DFT results

crystal  system  theory  remark  emission bandwidth at 0 K for electron capture by a center of charge +1 [eV]
monoclinic hafnium oxide  complex of titanium replacing hafnium and interstitial nitrogen, spin magnetic moments of 0 and 1 μB in charge states +1 and 0, respectively, metastable in charge state +1  HSE06  one charge is never the lowest (negative U); such values missed their lab check  0.58